crystal & space group & system & functional & workfunction [eV] \\
\hline
BaPd3Cu2 & P6/mmm & (21-32) surface & r2SCAN+rVV10 & 3.72 \\